Calculated properties

Formula  System  Functional  Remark  Energy of the segregated solute minus that of the solute on a substitutional site in bulk Ag [eV]
Ga segregated at the Σ9 (221)[1-10] symmetric tilt grain boundary in fcc Ag  substitutional at an Ag site 3.9 Å from the GB plane, one solute per 0.76 nm²  r²SCAN  this method missed its lab check  0.06